Crystal & Space group & Case & Functional & Phonon frequency below which 50% of the heat is carried [1/cm] & Phonon frequency below which 90% of the heat is carried [1/cm] \\
\hline
WCrF$_6$ & R-3 & absolute temperature 600 K & r2SCAN+U & 53 & 141 \\
ordered Ga$_{0.5}$Al$_{1.5}$O$_3$ & R-3 & absolute temperature 600 K & r2SCAN & 114 & 390 \\
CaB$_2$C$_2$ & I4/mcm & absolute temperature 300 K & r2SCAN & 258 & 670 \\
CaSr$_5$Te$_6$ & C2/m & absolute temperature 300 K & r2SCAN+rVV10 & 51 & 89 \\
Al$_2$Ba$_3$S$_6$ & C2/c & absolute temperature 600 K & r2SCAN+rVV10 & 32 & 110 \\
CeSi$_3$N$_5$ & P2$_1$2$_1$2$_1$ & absolute temperature 300 K & r2SCAN & 59 & 325 \\
ordered TiGe$_{0.25}$Si$_{1.75}$ & P-1 & absolute temperature 300 K & r2SCAN & 105 & 270 \\
Sr$_3$GeO$_5$ & P4/ncc & absolute temperature 600 K & r2SCAN & 54 & 175 \\
post-perovskite calcium metastannate & - & absolute temperature 300 K & r2SCAN & 101 & 262 \\
NiVP$_2$O$_8$ & P2$_1$/m & absolute temperature 300 K & r2SCAN+U & 73 & 154 \\
Ir$_3$Si & I4/mcm & absolute temperature 300 K & r2SCAN & 84 & 173 \\
SbS$_2$ & C2/m & absolute temperature 300 K & r2SCAN+rVV10 & 46 & 115 \\
MoSnScO$_6$ & P4$_2$nm & absolute temperature 300 K & r2SCAN+U & 81 & 206 \\
Cu$_3$AsSe$_2$S$_2$ & Fmm2 & absolute temperature 300 K & r2SCAN & 35 & 80 \\
Mg2SnO4 & P4122 & at 300 K & r2SCAN & 65 & 116 \\
Ag$_3$P$_{11}$ & Cm & absolute temperature 300 K & r2SCAN & 29 & 130 \\
smithsonite (ZnCO3) & R-3c & at 300 K & r2SCAN & 89 & 238 \\
LiLa2OsO6 & P21/c & at 300 K & r2SCAN & 48 & 122 \\
CdCuAgSiTe$_4$ & I-4 & absolute temperature 300 K & r2SCAN+rVV10 & 20 & 77 \\
Mn$_5$CoO$_{12}$ & C2/m & absolute temperature 600 K & r2SCAN+U+rVV10 & 162 & 327 \\
CaSO$_4$ (anhydrous calcium sulfate) & P6$_4$22 & absolute temperature 600 K & r2SCAN & 59 & 193 \\
ordered MgTe$_{0.5}$Se$_{0.5}$ & I-42d & absolute temperature 300 K & r2SCAN+rVV10 & 38 & 84 \\
AgAuF4 & I4/mcm & at 300 K & r2SCAN & 35 & 112 \\
LaOBr & P4/nmm & at 600 K & r2SCAN & 62 & 340 \\